- adsorbed Pt monomer on ML 1T-SnS2, not restricted to non-reactive adsorption: r2SCAN+rVV10 (remark: this method missed its lab check; it reacts with the surface, and a lower structure may well be missing) −E_ads, relative to the free atom (positive for stable adsorption) 4.97 eV
- COS(ads) on clean Ir(111), adsorbed without dissociation, 0.98/nm²: rev-vdW-DF2 (remark: the same calculation in r2SCAN+rVV10 missed its lab check; at best metastable, as a reacted form is lower in r2SCAN+rVV10) adsorbate binding energy E_b (more negative = stronger binding) -0.60 eV
- gaseous RhO, name: rhodium monoxide: ωB97M-V//ωB97X-D3(BJ) Rh 5s character of the excess-electron orbital in the relaxed anion 70 %, Rh 4d character of the excess-electron orbital in the relaxed anion 19 %, O 2p character of the excess-electron orbital in the relaxed anion 7 %, contribution from outside the free atoms' occupied shells to the extra electron's orbital in the optimised anion 4 %, root-mean-square radius of the excess electron's orbital at the optimized anion geometry 2.0 Å
- AlRu [Pm-3m, no. 221], interstitial O, most favorable position, O surrounded by 2 Al and 4 Ru atoms, with respect to O in gaseous O2: r2SCAN+rVV10 on rescaled r2SCAN geometries (remark: not checked against measurements) dissolution energy neglecting zero-point vibrations -1.09 eV, solution energy E_sol with r²SCAN ZPE -1.05 eV
- gas-phase dissociative electron attachment e⁻ + InMe(CF3) → InMe⁻ + CF3: r2SCAN-D4//ωB97X-D3(BJ) (remark: not checked against measurements) minimum energy thermochemically required for the reaction at 0 K 0.89 eV
- reaction AsHBr(g) + e⁻ → AsBr⁻(g) + H(g): PBE0-D3(BJ)//ωB97X-D3(BJ) (remark: not checked against measurements) minimum energy thermochemically required for the reaction at 0 K 1.36 eV
- elementary step cyclo[CH(O)CH2CH2CHCHCH]* → cyclo[CCHCH(O)CH2CH2CH]* + H* on the W(110) surface: r2SCAN+rVV10//rev-vdW-DF2 (remark: the same calculation in rev-vdW-DF2 missed its lab check) energy barrier for the surface reaction from the adsorbed initial state 0.44 eV
- amorphous In-Ga oxide (In:Ga = 1:2), In atom (neighbours O at 2.12, 2.16, 2.16, 2.17, 2.24 and 2.29 Å; nearest metal Ga at 3.16 Å; 5.08 Å from the defect) at an O vacancy (charge +1; the missing O was bonded to 2 In and 2 Ga; nearest metals Ga at 1.7 Å, In at 2.0 Å, In at 2.4 Å, Ga at 2.5 Å and Ga at 3.4 Å): r2SCAN (remark: a learned potential made the glass; this form is never the stable one in HSE06) s-projected atomic spin population (PAW sphere) 0.003 electrons, p spin population ρ_p inside the atom's PAW sphere 0.001 electrons, spin-up minus spin-down d occupation in the atom's PAW sphere 0.001 electrons
- the gas-phase dissociation GaMe3(C2H4)⁺ → GaMe2(C2H4) + CH3⁺: ωB97M-V//ωB97X-D3(BJ) (remark: not checked against measurements) reaction energy for dissociation at 0 K 4.34 eV
- gas-phase dissociative ionization e⁻ + SiHMe2Cl → SiHMe2 + Cl⁺ + 2 e⁻: PBE0-D3(BJ)//ωB97X-D3(BJ) (remark: not checked against measurements) minimum energy thermochemically required for the reaction at 0 K 17.81 eV
- rearranged amorphous SiO2 with free OH groups after adsorption of 0.7 HCl/nm², in-plane supercell area: 1.45 nm2: r2SCAN+rVV10 (remark: a rebuilt layer, which a real surface needn't reach; from a provisional projection; one patch of a glass that a learned potential made) mean Cl-Si ICOHP for added Cl bonded to 1 Si -8.22 eV, avg. Cl-Si bond order from ICOBI, added Cl on 1 Si 0.91
- amorphous HfO2 with a surface fluorine density of 6.7 nm⁻², surface O atom (bonded to Hf, and to Mo of the adsorbate; 2.2 Å below the adsorbate-free surface's top heavy atom) beside reacted MoO2Cl2 (split into ClMoO2 (on Hf and O) and Cl (on Hf)), at a coverage of 0.84/nm²: r2SCAN on r2SCAN+rVV10 geometries (remark: one small patch, and a learned potential made the glass; the surface is metastable, as it has a lower form; other products may be lower) ground-state q_Bader(O) -0.98 e, Bader charge on core-ionised O, counting the hole's positive charge -0.64 e
- MeOH adsorbed on bare NiSi(010), in the setting Pnma, whose b is the shortest axis, coverage 0.89 per nm², intact: vdW-DF2 (remark: the thin slab distorts; the surface is metastable, as it has a lower form) minimum O-Si distance between adsorbate O and surface Si 1.98 Å
- GaN(0001) (initially 0.75 ML OH + 0.25 ML H2O filling the Ga top sites) with 5.7 Br atoms per nm² in place of OH, in-plane supercell area: 1.05 nm2: r2SCAN+rVV10 (remark: a rebuilt layer, which a real surface needn't reach; from a provisional projection; the polar slab has an unscreened field; the starting surface has a lower form) back-bond strength as mean ICOHP before modification, Ga–N bonds that stay intact at surface Ga bonding to 1 added Br -5.77 eV, ICOHP_avg,after of retained Ga–N back bonds for surface Ga coordinated by 1 added Br -5.59 eV
- bare ruthenium(0001), reaction [C4H7O]* + Hf(MeCp)2Me(OMe) → Me* + [C4H7O]Hf(MeCp)2(OMe)* (Hf(MeCp)2Me(OMe) = methoxo(methyl)bis(methylcyclopentadienyl)hafnium) at a full inhibitor layer of butanal (bound by butanal → C4H7O* + ½ H2; 3.8 per nm²), less one molecule per cell,, 1.57 nm² periodic slab model: optB88-vdW//r2SCAN+rVV10 (remark: not checked against measurements) adsorbed-product state energy with respect to the isolated reactants -1.68 eV
- gaseous tricarbonyl(nitrosyl)cobalt (Co(CO)3(NO)), O atom (bonded to C; one of 3 alike), isolated gas-phase molecule: r2SCAN on r2SCAN+rVV10 geometries ground-state q_Bader(O) -1.14 e, Bader charge on core-ionised O, counting the hole's positive charge -0.66 e